1T-tantalum disulphide, Zn substitutional on Ta (Zn_Ta), 25% Zn / rVV10 / DOS near E_F (about ±0.4 eV): 0.287 states/eV per atom
In3GaSe4 (space group P1), neutral In-on-Ga antisite (site 1 of 2), 32-atom cell / B1WC / calculated max. energy gap near E_F: 1.285 eV / calculated HOMO-LUMO gap: 1.285 eV